r2SCAN run on (001)-oriented monoclinic SnLa2SrO6 surface (space group P2_1/c), 9.0 Å film finished: calculated band gap = 2.5 eV